formula & symmetry & case & experimental value & functional & result \\
\hline
tetragonal YAlN$_{2}$ & #123 & - & - & LAK & lowest Γ-point phonon frequency excluding acoustic modes (imaginary reported as negative) -333.5 cm-1 \\
rhombohedral SnGeS$_{2}$ & #160 & - & - & GGA-PBE & lowest Γ-point phonon frequency excluding acoustic modes (imaginary reported as negative) 59.63 cm-1 \\
trigonal Hf$_{2}$NbO$_{6}$ & #164 & - & - & SevenNet-l3i5 (machine-learned potential) & lowest Γ-point phonon frequency excluding acoustic modes (imaginary reported as negative) 72.39 cm-1 \\
hexagonal Au$_{2}$VCS & #187 & - & - & BLYP & lowest Γ-point phonon frequency excluding acoustic modes (imaginary reported as negative) -302.5 cm-1 \\
trigonal Te & - & under biaxial strain of -1.5% in the (10-10) plane & - & PET-OMAD-S (machine-learned potential) & lowest Γ-point phonon frequency excluding acoustic modes (imaginary reported as negative) 55.69 cm-1 \\
monoclinic NbTi$_{3}$Si$_{3}$Ge & #6 & - & - & PET-OMAD-S (machine-learned potential) & lowest Γ-point phonon frequency excluding acoustic modes (imaginary reported as negative) -30.07 cm-1 \\
cubic perovskite TlCaF$_{3}$ & - & keeping the CsCaF$_{3}$ lattice & - & LDA & lowest Γ-point phonon frequency excluding acoustic modes (imaginary reported as negative) -69.58 cm-1 \\
tetragonal IrO$_{2}$ & #136 & under biaxial strain of -0.75% in the (001) plane & - & vdW-DF-C09 & lowest Γ-point phonon frequency excluding acoustic modes (imaginary reported as negative) 146.5 cm-1 \\
hexagonal NbMoS$_{4}$ & #187 & - & - & r²SCAN+D3(BJ)-ATM & lowest Γ-point phonon frequency excluding acoustic modes (imaginary reported as negative) 26.10 cm-1 \\
hexagonal KLiS$_{2}$ & #194 & - & - & GGA-PBEsol & lowest Γ-point phonon frequency excluding acoustic modes (imaginary reported as negative) -76.06 cm-1 \\
hexagonal La$_{2}$O$_{3}$ & #191 & initial space group P-62m & La2O3 (P-3m1): electronic permittivity = 4 (from refractive index squared) & GGA-PBEsol & lowest Γ-point phonon frequency excluding acoustic modes (imaginary reported as negative) 73.86 cm-1; ⟨ε$_{∞}$⟩ 3.723 \\
rhombohedral Al4C3 & R-3m & -1.5% biaxial strain in the (0001) plane & - & GGA-PBE & lowest Γ-point phonon frequency excluding acoustic modes (imaginary reported as negative) 167.1 cm-1 \\